Simulation summary

Q: What does r2SCAN give for molybdenum incorporated on the vanadium sublattice in AlV2C MAX phase (space group P6_3/mmc, hexagonal) (1 in 16)?
A: The lattice constant a is 2.895 Å, the lattice constant c is 13.14 Å, the mean distance from the doped site to its 3 nearest neighbours is 2.090 Å and the change in volume per atom is 0.873 %.

Q: What does r2SCAN give for neutral hydrogen at an interstitial site in phenacite-type Ge3N4 (28-atom cell, N-rich) (remark: doubtful: it includes the strain energy of another functional's geometry)?
A: The defect formation energy is 2.49 eV.